Computed values

formula, symmetry, system, method, remark, result
rhombohedral In2NAs, "R3m, no. 160", in the unit cell of In2NSb, r²SCAN, -, density of states within about 0.2 eV of the Fermi level 0.231 states/eV per atom
rhombohedral Fe2Co2In intermetallic, "R-3m, no. 166", -, r²SCAN, -, density of states within about 0.2 eV of the Fermi level 0.546 states/eV per atom; spin polarisation near the Fermi level -47.35 %; shear modulus (Hill average) 72.69 GPa; Young's modulus (Hill average) 188.1 GPa; elastic constant C11 280.6 GPa; elastic constant C12 98.32 GPa
trigonal Hf2NbSe3Te3, "P3m1, no. 156", under biaxial strain of +2% in the (0001) plane, r2SCAN+rVV10, -, strain normal to the (0001) plane -1.113 %
tetragonal Pb4Fe3O8Br, "P4/mmm, no. 123", 3 GPa, AM05, -, magnetic moment 0.75 μB per atom
monoclinic TaRe3S5Te3, "Pm, no. 6", -, LDA, doubtful: it includes the strain energy of another functional's geometry, formation energy -0.53 eV per atom
rhombohedral zirconium zinc carbide (Zr5Zn2C3), "R-3m, no. 166", -, optB86b-vdW, doubtful: it includes the strain energy of another functional's geometry, formation energy -0.68 eV per atom
tetragonal Ta4AlPb intermetallic, "I422, no. 97", -, PBEsol, -, density of states within about 0.2 eV of the Fermi level 0.768 states/eV per atom
monoclinic Ti3Co3NiPtAl2, "Cm, no. 8", -, BEEF-vdW, -, magnetic moment 0.13 μB per atom